Task: estimate the r2SCAN result for Zn2HgBiI3 [Pm] (remark: doubtful: the cell and its end members may not have kept one structure).
Answer: Hg$_{3}$BiI$_{3}$–Zn$_{3}$BiI$_{3}$ mixing energy (Pm endmembers as reference) -4.924 meV per atom